Q: What does r2SCAN+SOC + Boltzmann transport with a constant mean free path give for cubic Sr-Bi compound Sr<sub>4</sub>Bi<sub>3</sub> in No. 220 (DFT-r2SCAN optimised crystal structure) (remark: the same calculation in r2SCAN missed its lab check; without dispersion, so weakly bound layers or chains may lie too far apart)?
A: The ordinary weak-field Hall coefficient at 295 K (negative if electron-like) is 13.2 ×10⁻¹⁰ m³/C.

Q: What does GGA-PBEsol give for Zr at the metal/ceramic-type coincidence boundary joining Cu(111) to the Si-terminated (111) face of 3C-SiC (areal solute density 1/0.72 nm⁻², commensurate 13:9 surface cells, θ = 13.9°, ε(SiC) = -1.4%, -1.4%) (remark: the same calculation in r2SCAN missed its lab check; an idealized interface, with no sites tried inside the SiC; the conductor would break within itself first; includes a transfer of charge that parted faces wouldn't have)?
A: The Rice-Wang change in the work of separation per solute atom (negative if embrittling) (solute on the SiC fracture surface) is 0.31 eV.

Task: estimate the PBE0-D3(BJ) result for the gas-phase reaction InH3(NH2Me) → InH3 + MeNH2 (remark: this method missed its lab check).
Answer: bond dissociation enthalpy at 298 K 82.8 kJ/mol and reaction entropy at 298 K and 1 bar 131 J/(mol K)

Q: What does r2SCAN+rVV10 give for P21/c-phase HfO<sub>2</sub> with 6.25% of cation sites La, 6.25% of cation sites Al and 3.12% of O sites vacant to compensate charge (σ = 0, single SQS configuration, Hf<sub>28</sub>La<sub>2</sub>Al<sub>2</sub>O<sub>62</sub>)?
A: The mean Born effective charge of La is 4.22 e, the mean Born effective charge of Hf is 5.07 e, the mean Born effective charge of Al is 3.31 e and the mean Born effective charge of O is -2.53 e.

Q: What does LAK on r2SCAN geometries give for an O atom (neighbours Zn at 2.00 Å (which has 4 O), Zn at 2.00 Å (4 O), Zn at 2.06 Å (4 O), In at 2.25 Å (5 O); 2.62 Å from the defect) at interstitial H (charge 0; as H on metal; nearest metals Zn at 1.8 Å, Zn at 1.9 Å, Zn at 2.9 Å, Zn at 2.9 Å and Ga at 3.2 Å) in amorphous In-Ga-Zn oxide (In:Ga:Zn = 1:1:4) (remark: a learned potential made the glass; this form is never the stable one in HSE06)?
A: The net s spin on the atom (in its PAW sphere) is 0.003 electrons and the net p spin on the atom (in its PAW sphere) is 0.051 electrons.

Q: What does transition-state theory on RPBE//r2SCAN+rVV10 give for the reaction SiH3* → SiH2* + H* (decomposition of an adsorbed fragment; the group's H moves to a surface Si atom that is two bonds from its site) at two neighbouring top atoms (Si-SiH3 and bare Si) on otherwise H-covered 4H-SiC(0001) (0.98 nm² slab cell) (remark: r2SCAN+rVV10 missed its lab check on barriers)?
A: The log10 of the rate constant of crossing the barrier in s⁻¹ (1100 °C) is 11.4, the log10 of the rate constant of crossing the barrier in s⁻¹ (1350 °C) is 11.7 and the log10 of the rate constant of crossing the barrier in s⁻¹ (1600 °C) is 11.8.

Task: estimate the r2SCAN with semicore states result for an O atom (bonded to 2 In and 2 Zn at 1.87 to 2.22 Å) in amorphous InGaZnO<sub>4</sub> cooled from the melt at 270 K/ps (melt-quench model no. 3, without defects) (remark: such values missed their lab check; a learned potential made the glass).
Answer: quadrupole coupling C_Q of ¹⁷O -1.77 MHz

Q: What does rev-vdW-DF2//r2SCAN+rVV10 give for the reaction Zr* + TMEDA(g) → Zr(TMEDA)* (TMEDA = tetramethylethylenediamine) at a top Zr atom (originally bonded to 6 F) on ZrF<sub>4</sub>(100) in the β phase (lateral cell area of 1.54 nm²) (remark: not checked against measurements)?
A: The reaction energy of the ligand's uptake is -1.67 eV.

Q: What does r²SCAN give for oxygen interstitial (O_i) in amorphous In-Zn oxide with In:Zn = 5:1 (charge -1, with O bonded to Zn at 2.02 Å, Zn at 2.02 Å, In at 2.13 Å, In at 2.63 Å) (remark: a learned potential made the glass; a lower form of another sort isn't counted)?
A: The Bader charge of that O is -1.09 e.

Task: estimate the optB88-vdW//r2SCAN+rVV10 result for the reaction MoO2(acac)2 → MoO2(acac)2* (between the inhibitors; MoO2(acac)2 = bis(acetylacetonato)dioxomolybdenum) at a full inhibitor layer of bis(dimethylamino)dimethylsilane (bound by SiMe2(NMe2)2 → SiC6H17N2* + ½ H2; 2.0 per nm²) on clean Mo(110) surface (lateral cell area: 1.54 nm²) (remark: not checked against measurements; the adsorbed precursor is ionized, so this holds only at about one per cell; the inhibitors move aside, over an unknown barrier; the top may be a constrained point on the way into the layer).
Answer: activation barrier (from the adsorbed state) 1.36 eV

Q: What does r²SCAN give for tetragonal (P42/nmc) HfO2 with Si on 6.25% of the cation sites, with the dopants filling adjacent cation planes in turn, normal to the polar phase's b axis (stress-free, Hf30Si2O64 cell) (remark: not checked against measurements; the tetragonal cell has distorted in this method)?
A: The shortest edge of the pseudocubic cell is 5.043 Å, the middle edge of the pseudocubic cell is 5.089 Å and the longest edge of the pseudocubic cell is 5.250 Å.

Task: estimate the r2SCAN+rVV10 result for perovskite BaTiO3 ((110) film at +2% biaxial strain, space group Cm, pseudocubic axes a ≤ b) (remark: not checked against measurements).
Answer: lattice constant a 4.028 Å, lattice constant b 4.028 Å, lattice constant c 4.086 Å, volume per formula unit 66.26 Å³, mean bond angle at the anions that join octahedra 170.4 degrees and largest deviation of a cell angle from 90° 1.7 degrees

Q: What does r2SCAN+rVV10 give for the reaction Hf(NMe2)4 → C8H23HfN4* + H* (by C-H scission; Hf(NMe2)4 = tetrakis(dimethylamido)hafnium) at a full inhibitor layer of butanal (bound by butanal → C4H7O* + ½ H2; 4.0 per nm²), less one molecule per cell, on clean W(110) surface (lateral cell area: 1.48 nm²) (remark: not checked against measurements)?
A: The transition-state energy (relative to the separated reactants) is -0.45 eV, the activation barrier (from the adsorbed state) is 0.73 eV, the shift of the transition-state energy by the inhibitor (inhibited less uninhibited surface, each at its best site) is 3.17 eV and the reaction energy (from the separated reactants to the adsorbed products) is -1.46 eV.

Q: What does rev-vdW-DF2//PBE0-D3(BJ) give for the gas-phase reaction WF3 → WF2 + F (remark: spin-orbit coupling is treated only roughly; a ground state's spin is unsure)?
A: The reaction enthalpy at 298 K is 554.5 kJ/mol.

Task: estimate the transition-state theory with Eckart tunneling on ωB97M-V//ωB97X-D3(BJ) result for the Ni(acac)2 + AlH<sub>3</sub> → NiH(acac) + AlH<sub>2</sub>(acac) ligand-transfer reaction in the gas phase (acac: acetylacetonate) (remark: not checked against measurements; in ωB97M-V at 300 °C it's limited by collisions, so only an upper bound; a ground state's spin is unsure; overstated, as the saddle lies below the reactants).
Answer: log10 of the rate constant in cm³ molecule⁻¹ s⁻¹ (100 °C, high-pressure limit) -9.4, log10 of the rate constant in cm³ molecule⁻¹ s⁻¹ (200 °C, high-pressure limit) -9.3, log10 of the rate constant in cm³ molecule⁻¹ s⁻¹ (300 °C, high-pressure limit) -9.3 and log10 of the rate constant in cm³ molecule⁻¹ s⁻¹ (400 °C, high-pressure limit) -9.2

Q: What does LAK give for La in place of Hf in the W(001)/Hf<sub>0.5</sub>Zr<sub>0.5</sub>O<sub>2</sub> (orthorhombic)/W(001) heterostructure (distance 2.4 Å to the electrode's outermost atomic plane, interface 1, bonds to 6 O, 7.5×10¹³ cm⁻²) (remark: one site in one model; includes another atom's leaving its site; only its sign was checked against measurements)?
A: The shift of the electron barrier (positive if the effective work function rises) is 0.05 eV.

Task: estimate the LAK + Boltzmann transport with a constant mean free path result for Nb<sub>2</sub>AlC MAX phase in No. 194 (DFT-r2SCAN optimised crystal structure) (remark: the same calculation in r2SCAN missed its lab check; so anisotropic that a polycrystal's value can lie far from the mean).
Answer: ordinary weak-field Hall coefficient at 295 K (negative if electron-like) (field along a) -3.69 ×10⁻¹⁰ m³/C, ordinary weak-field Hall coefficient at 295 K (negative if electron-like) (field along c) -1.34 ×10⁻¹⁰ m³/C and ordinary weak-field Hall coefficient at 295 K (negative if electron-like) (averaged over directions) -2.90 ×10⁻¹⁰ m³/C

Q: What does LAK on r2SCAN geometries give for an In atom (bonded to 5 O; 3.21 Å from the defect) at an O vacancy (charge +2; the missing O was bonded to 2 In and 1 Ga; nearest metals In at 2.1 Å, Ga at 2.5 Å, In at 2.6 Å, In at 3.2 Å and In at 3.3 Å) in amorphous In-Ga-O with In:Ga = 1:1 (remark: such values missed their lab check, which had only other elements; a learned potential made the glass; includes a lasting rearrangement of the glass)?
A: The quadrupole coupling C_Q of ¹¹⁵In is 262 MHz.

Q: What does r²SCAN give for an O atom (bonded to 2 In and 3 Zn; 2.70 Å from the defect) at an O vacancy (charge +2; the missing O was bonded to 2 In and 2 Zn; nearest metals In at 2.2 Å, Zn at 2.5 Å, Zn at 2.5 Å, In at 2.7 Å and In at 3.2 Å) in amorphous In-Zn-O with In:Zn = 1:3 (remark: such values missed their lab check; a learned potential made the glass)?
A: The quadrupole coupling C_Q of ¹⁷O is 1.63 MHz and the field-gradient asymmetry η is 0.60.

Q: What does scalar-relativistic PBE0 give for an isolated pair of neutral K and Sc atoms (lowest electronic state found, relative to the separate atoms) (remark: not checked against measurements)?
A: The interaction energy (1.1 Å apart) is 62.31 eV, the interaction energy (1.2 Å apart) is 43.44 eV, the interaction energy (1.3 Å apart) is 30.52 eV, the interaction energy (1.4 Å apart) is 21.50 eV, the interaction energy (1.5 Å apart) is 15.13 eV and the interaction energy (1.6 Å apart) is 10.64 eV.

Q: What does r²SCAN give for the (100) surface of cubic hafnium nitride (HfN) in No. 225 (bulk cleaved between layers separated by 2.26 Å, 15.8 Å slab with Hf and N in each outermost layer, after relaxation in the 1×1 cell, Hf lying 0.19 Å inward of the outermost atom)?
A: The outward displacement from the bulk site is -0.12 Å, the lateral displacement from the bulk site is 0.00 Å, the Bader charge is 2.00 e and the shortest Hf-N distance is 2.128 Å.

Task: estimate the r2SCAN on HSE06 geometries result for the (O<sub>i</sub> + O<sub>i</sub>) complex in quartz (SiO<sub>2</sub>) in No. 154 (charge +1, spin 1/2, about C2 symmetry, nucleus: Si with 4 O at 1.60 to 1.62 Å, 3.59 Å from the atom with the most spin, mean of 2 alike) (remark: the isotropic part lacks core polarization).
Answer: isotropic ²⁹Si hyperfine coupling a 0.39 MHz and axial ²⁹Si hyperfine coupling b (A∥ = a + 2b) -0.31 MHz

Q: What does harmonic transition-state theory on RPBE//rev-vdW-DF2 give for Ti(NH)Br<sub>3</sub>* → TiBr<sub>3</sub>* + NH* on N/Ti-terminated TiN(100)?
A: The log10 of the forward rate constant in s⁻¹ (200 °C) is -13.1, the log10 of the forward rate constant in s⁻¹ (300 °C) is -8.4, the log10 of the forward rate constant in s⁻¹ (400 °C) is -5.1 and the log10 of the backward rate constant in s⁻¹ (300 °C, per site at unit coverages) is 5.0.

Q: What does r2SCAN+rVV10 give for w-Al<sub>0.75</sub>Sc<sub>0.25</sub>N:(Si,C) with Si substituting 8.33% of cations and C substituting 8.33% of anions (σ = 0, single SQS configuration, Al<sub>32</sub>Sc<sub>12</sub>Si<sub>4</sub>C<sub>4</sub>N<sub>44</sub>)?
A: The effective coordination number of Al is 4.0, the mean bond length of Al is 1.909 Å, the effective coordination number of Si is 4.0, the mean bond length of Si is 1.819 Å, the effective coordination number of Sc is 4.0 and the mean bond length of Sc is 2.079 Å.

Task: estimate the optB88-vdW//r2SCAN+rVV10 result for the reaction O-H* + Hf(MeCp)2Me(OMe) → O-Hf(MeCp)2Me* + MeOH (Hf(MeCp)2Me(OMe) = methoxo(methyl)bis(methylcyclopentadienyl)hafnium) on a-Al<sub>2</sub>O<sub>3</sub> (7.2 OH/nm²) (lateral cell area: 2.22 nm²) (remark: r2SCAN+rVV10 missed its lab check on barriers; a lower path may exist; includes a rearrangement of the surface; one patch of a glass that a learned potential made; the slab has a lower form).
Answer: activation barrier (from the adsorbed state) 0.65 eV

Q: What does HSE give for a vacancy of La next to a vacancy of O in hexagonal La2O3 in P-3m1 (in its lowest form at each charge) (remark: not checked against measurements)?
A: The lowest principal value of the elastic dipole (positive if it expands the crystal) (charge -1, Fermi level at the valence band top) is 6.4 eV, the middle principal value of the elastic dipole (positive if it expands the crystal) (charge -1, Fermi level at the valence band top) is 6.8 eV and the highest principal value of the elastic dipole (positive if it expands the crystal) (charge -1, Fermi level at the valence band top) is 8.3 eV.

Q: What does DD-RSH-CAM give for Ga on Zn's site in zinc-blende ZnSe in F-43m (remark: a lower state may be missing; a charge may not be stable; this method missed its lab check)?
A: The transition level above valence band (+1/-1) is 2.99 eV and the transition level below conduction band (+1/-1) is 0.09 eV.

Q: What does rev-vdW-DF2 give for H-adatom-decorated Re_Mo in isolated 1L 2H-MoS<sub>2</sub> (remark: such values missed their lab check)?
A: The transition level above valence band (+2/+1) is -0.07 eV, the transition level below conduction band (+2/+1) is 1.80 eV, the transition level relative to the vacuum level (+2/+1) is -6.23 eV, the transition level above valence band (+1/0) is 0.39 eV, the transition level below conduction band (+1/0) is 1.34 eV and the transition level relative to the vacuum level (+1/0) is -5.77 eV.

Task: estimate the r2SCAN on r2SCAN+rVV10 geometries result for a Cl atom (bonded to Si) of intact adsorbed SiH2Cl2 on Ru(0001)-(2×2) with 0.25 ML of O in hcp sites (adsorption density 0.99 nm⁻²) (remark: at best metastable, as a reacted form is lower; the hole is probably overscreened in this small cell; a charge-transfer final state, so the main line may lie higher).
Answer: Bader charge of Cl (with the core hole, counting its charge) -0.08 e and adsorbate's gain of Bader electrons with the core hole (which overstates the charge transfer) 0.53

Task: estimate the ωB97X-D3(BJ) result for gaseous BCl2(OEt)⁺ (doublet, cation of: dichloro(ethoxy)borane).
Answer: B-Cl distance (center to ligand) 1.700 Å, B-O distance 1.445 Å, Cl-B-Cl angle 130 degrees and Cl-B-O angle 115 degrees

Q: What does HSE give for interstitial H near the interface of Si4O5N2 on Si(001) (4.3 Å into the amorphous Si4O5N2 from interface 1, bonded to 1 N at charge +1, bonded to 1 Si at charge -1) (remark: one site in one model; one charge is only metastable; this method missed its lab check; includes rebonding)?
A: The mass-weighted displacement ΔQ between the charge states (0/-1) is 5.7 amu^½ Å.

Task: estimate the r2SCAN-D4//ωB97X-D3(BJ) result for the electron-attachment-induced fragmentation of vapor-phase InFI into InF⁻ and neutral I (remark: not checked against measurements).
Answer: thermochemical threshold energy at 0 K 0.60 eV